Calculated properties

| crystal | symmetry | theory | result |
|---|---|---|---|
| C3H10ClNO3 | P212121, no. 19 | r2SCAN+rVV10 | H–O nearest-neighbor distance 0.98 Å; H–N nearest-neighbor distance 1.03 Å; C–H nearest-neighbor distance 1.09 Å; C–O nearest-neighbor distance 1.21 Å; H–Cl nearest-neighbor distance 2.04 Å |
| Ru3Rh | P-6m2, no. 187 | r2SCAN | minimum Ru–Ru interatomic distance 2.61 Å; Ru–Rh nearest-neighbor distance 2.69 Å |
| LiPdPSe4 | I4/mcm, no. 140 | r2SCAN | P–Se nearest-neighbor distance 2.22 Å; Pd–Se nearest-neighbor distance 2.46 Å; Li–Se nearest-neighbor distance 3.12 Å |
| SrRhPdGe2 | I-4m2, no. 119 | r2SCAN | Pd–Ge nearest-neighbor distance 2.49 Å; Rh–Ge nearest-neighbor distance 2.49 Å; Sr–Ge nearest-neighbor distance 3.33 Å |
| Cs2Au2ThSe4 | C2/m, no. 12 | r2SCAN+rVV10 | Au–Se nearest-neighbor distance 2.58 Å; Th–Se nearest-neighbor distance 2.97 Å; Cs–Se nearest-neighbor distance 3.54 Å |
| cubic NpP2O7 | - | r2SCAN | P–O nearest-neighbor distance 1.51 Å; Np–O nearest-neighbor distance 2.22 Å |
| CsTl3Se2 | C2/m | r2SCAN+rVV10 | Tl–Se nearest-neighbor distance 2.83 Å; Cs–Se nearest-neighbor distance 3.69 Å |
| InAlIrO6 | P-31c, no. 163 | r2SCAN | Al–O nearest-neighbor distance 1.89 Å; Ir–O nearest-neighbor distance 1.92 Å; In–O nearest-neighbor distance 2.18 Å |
| LaRuCuGa2 | P4/nmm, no. 129 | r2SCAN | Cu–Ga nearest-neighbor distance 2.49 Å; Ru–Ga nearest-neighbor distance 2.49 Å; La–Ru nearest-neighbor distance 3.12 Å |
| CdV2O(PO4)2 | Pnma, no. 62 | r2SCAN+U | P–O nearest-neighbor distance 1.49 Å; V–O nearest-neighbor distance 1.91 Å; Cd–O nearest-neighbor distance 2.29 Å |
| RbCdIn6 | P4/mmm, no. 123 | r2SCAN | minimum In–In interatomic distance 2.88 Å; Cd–In nearest-neighbor distance 3.00 Å; Rb–In nearest-neighbor distance 3.91 Å |
| Mg8Ag2Ga | Immm | r2SCAN | Mg–Ag nearest-neighbor distance 2.83 Å; Mg–Ga nearest-neighbor distance 2.83 Å; minimum Mg–Mg interatomic distance 2.95 Å |
| Ti2Mn3Fe | P63/mmc, no. 194 | r2SCAN | minimum Mn–Mn interatomic distance 2.36 Å; Mn–Fe nearest-neighbor distance 2.42 Å; Ti–Mn nearest-neighbor distance 2.81 Å |
| C2H12F6N2O6P2U2 | P-1 | r2SCAN+rVV10 | N–H nearest-neighbor distance 1.03 Å; H–C nearest-neighbor distance 1.09 Å; H–P nearest-neighbor distance 1.40 Å; P–O nearest-neighbor distance 1.53 Å; H–F nearest-neighbor distance 1.95 Å; U–F nearest-neighbor distance 2.18 Å |
| Mo5P4 | I4/m, no. 87 | r2SCAN | Mo–P nearest-neighbor distance 2.40 Å |
| Co4Be3B | P4/mmm, no. 123 | r2SCAN | Co–B nearest-neighbor distance 2.13 Å; Co–Be nearest-neighbor distance 2.22 Å |